Calculated properties

## single Ir dopant replacing a host atom 3.7 Å under the Cu(110) surface
r2SCAN+rVV10 on rescaled rev-vdW-DF2 geometries results
remark: the same calculation in rev-vdW-DF2 missed its lab check on pure metals
substitutional energy of Ir at the Cu site (μ_Ir and μ_Cu from the pure solids): 0.18 eV

## amorphous oxide with a metal composition of In:Ga:Zn = 1:3:2, In atom (bonded to 6 O; 2.62 Å from the defect) at interstitial H (charge +1; as a hydroxyl; nearest metals Zn at 2.5 Å, Zn at 2.5 Å, In at 2.6 Å, In at 2.7 Å and In at 2.8 Å)
LAK on r2SCAN geometries results
remark: such values missed their lab check, which had only other elements; a learned potential made the glass; the sign means little, as η is near 1
quadrupole coupling constant C_Q of ¹¹⁵In: -142 MHz

## trigonal ditantalum carbide (Ta2C) in P-3m1, trigonal, interstitial Rh (Rh_i) diffusion
r²SCAN results
Bader atomic charge of rhodium in the transition-state configuration: -0.92 e
magnetic moment of Rh at the transition state: 0 μ_B
relaxation volume at the saddle point: 22.9 Å3
nearest rhodium-carbon distance at the transition state: 2.02 Å
nearest rhodium-tantalum distance at the transition state: 2.16 Å

## gaseous Rh(GeH2Cl)Cl2
PW6B95-D3(BJ)//ωB97X-D3(BJ) results
energy of the singlet state with respect to the triplet state: 2.3 kJ/mol

## monoclinic hafnium(IV) oxide in P2_1/c, monoclinic, C_i, charge-neutral
r²SCAN results
remark: its structure depends on the supercell's size
minimum principal value of the onsite force-constant tensor Φii of the carbon atom: 7.2 eV/Å²
intermediate principal value of the onsite force-constant tensor Φii of the carbon atom: 21.8 eV/Å²
C self-force constant along the stiffest principal axis: 32.8 eV/Å²

## 4H-carborundum in P6_3mc, hexagonal, O_i–Mg_Si center, 4H polytype, silicon k site, +1 charge state, spin-1/2, approximate point group C1
r2SCAN on HSE06 geometries results
total carbon spin population: 0.93 electrons
total magnesium spin population: 0.06 electrons
total oxygen spin population: -0.01 electrons
total silicon spin population: 0.02 electrons

## single platinum adatom at the B-type step edge, with its triangular microfacet, on palladium (111)
GGA-PBEsol results
remark: the adatom is metastable, as it's lower once it enters or rearranges the surface; the program warned about an electronic state
energy at the lower step edge relative to the terrace: -1.060 eV

## ordered Hf0.5Zr0.5O2 in Pc, monoclinic, Si_Hf–N_O center, polar orthorhombic phase, Hf and Zr in alternate (001) planes, charge 0, spin 1/2, on the O site with 2 Hf and 1 Zr at a mean 2.11 Å, about C1 symmetry, nucleus: Zr with 6 O at 2.11 to 2.31 Å and 1 N at 2.32 Å, 2.32 Å from the atom with the most spin
r2SCAN on HSE06 geometries results
remark: this charge is never the stable one; the isotropic part is numerically unsure by about 3 MHz; the isotropic part lacks core polarization; in a test radical the isotropic part was over 25% off the all-electron value
⁹¹Zr isotropic hyperfine coupling constant: 14.5 MHz

## N atom adsorbed on bare NiO(100), 0.73/nm² coverage
rev-vdW-DF2//r2SCAN+rVV10 results
remark: not checked against measurements; no Hubbard U; a bond of the surface opens
ΔE_ads (negative means binding): -3.85 eV
adsorption energy relative to ½ N2: 1.30 eV

## Al-substituted perovskite BaZrO3 (1 Al_Zr + 1 H_i per 8 f.u.), lowest-energy ordering sampled, stress-free Pm structure, pseudocubic axes labeled so that a ≤ b ≤ c
r2SCAN+rVV10 results
remark: not checked against measurements; functionals disagree on whether it's polar; its symmetry isn't settled; includes local shifts around the defects
polar displacement parallel to a averaged over zirconium sites: 0.008 Å
average Zr polar off-centering along b: 0.000 Å
mean polar off-centring of zirconium along the c axis: 0.036 Å
P_ion (formal charges): 1.8 μC cm⁻²

## interstitial O near the interface of amorphous Al2O3 on amorphous InGaZnO4, 1.5 Å into the amorphous InGaZnO4 from interface 2, bonded to 1 In + 2 O at charge +2, bonded to 1 Al + 1 Ga + 1 In + 1 Zn at charge -2, Fermi level at the VBM of amorphous InGaZnO4, against O2 molecules
HISS results
remark: one site in one model; includes a wider rearrangement of the stack; not converged with the cell's size; its depth differs with its charge; not checked against measurements
formation energy, charge state -2: 5.04 eV

## single Ru atom adsorbed at an A-type, square-microfaceted step of Os(0001)
RPBE results
remark: the same calculation in r2SCAN+rVV10 missed its lab check on metal adatoms
Ead at the lower side of the step edge (isolated-atom reference, negative = stable): -6.256 eV

## aqueous H2O2/F⁻ oxidation of the Si-H bond, with SiH2(SiH3)-H as a cluster model of silicon, cluster + 3 explicit waters, 1 mol dm⁻³ etchant as a preassociated complex, competing non-lowest path, multistep oxidation
r2SCAN-D4/SMD//B3LYP-D4 results
remark: this method missed its lab check
Gibbs free energy barrier at 25 °C (largest rise from the reactants or any preceding minimum): 81.1 kJ/mol

## HCOO adsorbed on the (10-15) surface of ruthenium precovered with 1.2 dmpd per nm², 1.69 nm² cell, dmpd: 2,4-dimethylpentadienyl
optB88-vdW//rev-vdW-DF2 results
remark: the same calculation in rev-vdW-DF2 missed its lab check on clean surfaces
formation energy w.r.t. H2O(g) + CH4(g) + H2(g): -0.12 eV

## bare Pt(111), ordered monolayer of the carboxylic acid C12H22O2 (R-COOH → RCOO* + ½ H2, R = undec-10-enyl), 3.75 molecules per nm², 1 per cell
BEEF-vdW on rev-vdW-DF2 geometries results
remark: not checked against measurements
reaction energy per molecule relative to the uncoated surface and gas-phase molecules (negative = favorable): -0.67 eV
substrate workfunction (WF) before SAM deposition: 5.92 eV

## hydrogen-terminated silicon (100)-(2×1) with one hydrogen atom at each end of every dimer, band of the skeletal bend at CH bonded to two C (the lower in wavenumber of 2 such; one mode per cell) at the reacting site after the step Si-H* + CoCp2 → Si-C5H5* + CoH(C5H5), A_cell = 1.2 nm²
r2SCAN+rVV10 results
remark: not checked against measurements; the product may have lower forms
infrared intensity I⊥ (per cell, field perpendicular to the surface plane): 0.1 km/mol

## germanium (Ge) in Fd-3m, cubic, ordered Be-for-Ge substitution (1 per 16 Ge sites), neutral Ge15Be supercell, space group R3m
GGA-PBEsol results
average cell edge a reduced to the host unit cell: 5.610 Å

## α-cristobalite SiO2(101) with 4.9 single silanols per nm², surface O atom (bonded to H and Si, and to Fe of the adsorbate; level with the adsorbate-free surface's top heavy atom) beside the adsorbed product of the step O-H* + Fe(iPr-amd)2 → O-Fe(iPr-amd)* + HiPr-amd (iPr-amd = N,N'-diisopropylacetamidinato), coverage 0.61 per nm²
HSE06 ΔSCF on r2SCAN+rVV10 geometries results
remark: its lab check passed, but had no case like this; the product may have lower forms; less sure, as electrons probably drifted into a level that the hole pulls down
O 1s BE (vs. E_vac of the adsorbate-free surface, one-point calibration to experiment): 539.12 eV
oxygen 1s core-electron binding energy shift (ΔCEBE) from the same level in the substrate: 1.17 eV

## amorphous WO3 network, reaction W-O + H2S → W-SH + H-O of one molecule with one W-O bond, one bond selected for low ETS, r = 1.94 Å, CN(attacked W) = 5 O, CN(leaving O) = 2 W, θ(W–O–W) = 105°
PBE0-D3(BJ) on r2SCAN+rVV10 geometries results
remark: barely checked against measurements; a learned potential made the glass; other bonds change too; its cells are open ones, with large voids; probably about 0.2 eV too low, to judge by coupled cluster on molecules; the search is unsure in glasses with a metal; the attacked bond doesn't fully break
barrier height from the molecule's lowest-energy configuration adjacent to the bond: 0.69 eV

## thermal ALD cycle WBr5 / purge / NH3 / purge for W on W(110), doses: 10 Pa for 2 s then 100 Pa for 10 s, with 5 s purges
a mean-field microkinetic model on optB88-vdW//rev-vdW-DF2 (worse than guessing on published processes) results
remark: this model missed its lab check; saturation is unsure, as dense layers rebuild the surface; no growth of W; that may be false, as this functional puts deposition too far uphill
net W deposition per ALD cycle at 300 °C: 0.00 atoms/nm²
net W deposition per ALD cycle at 400 °C: -0.10 atoms/nm²

## alpha-Al2O3 in R-3c, Ga on Al's site next to Zn on Al's site, charge +1, spin 1, about C1 symmetry
HSE results
remark: HSE06, which gave the structure, may spread the hole too far
total aluminum spin population: -0.03 electrons
total gallium spin population: 0.00 electrons
total oxygen spin population: 1.89 electrons
total zinc spin population: 0.15 electrons

## amorphous ZnSnO3, reaction Sn-O + H2 → Sn-H + H-O of one molecule with one Sn-O bond, at one 2.09 Å bond picked as typical, with the attacked Sn bonded to 6 O, and the leaving O to 2 Sn and 1 Zn at angles of 98° and 108° to the bond
r2SCAN+rVV10 results
remark: a learned potential made the glass; other bonds change too; reducing the cations instead may be far more favourable
change in zero-point energy from the isolated gas molecule and empty glass to the transition state: 0.11 eV
zero-point energy correction to the reaction energy (relative to the free gas and the empty glass): 0.24 eV

## a shorted capacitor of polar (Pca21) Hf0.5Zr0.5O2 (001) between W(110) electrodes, 8 cation planes thick, ordered alloy, bcc W strained to fit the film, abrupt single-domain model, polarization counted from cubic fluorite, polarized from bottom to top, with one added O atom between cation planes 7 and 8 from the bottom, one per 79 Å², neutral cell, planes counted from the interface that the polarization points away from
r2SCAN+rVV10 results
remark: not checked against measurements
DOS at the Fermi level in cation layer 1: 0.10 per eV per cation
DOS at the Fermi level in cation layer 2: 0.0052 per eV per cation
DOS at the Fermi level in cation layer 3: 0.00027 per eV per cation
DOS at the Fermi level in cation layer 4: 2.1e-05 per eV per cation
DOS at the Fermi level in cation layer 5: 4.8e-05 per eV per cation
DOS at the Fermi level in cation layer 6: 0.00057 per eV per cation

## polar orthorhombic (Pca21) Hf0.75Zr0.25O2 with Ge on 6.25% of the cation sites, zero stress, single Hf23Zr7Ge2O64 SQS cell, homogeneous polarization switching with polar and spacer layers interchanged
HSE06 on r2SCAN+rVV10 geometries results
remark: another path to the same state is lower
calculated VBM–CBM gap (at the transition state): 5.93 eV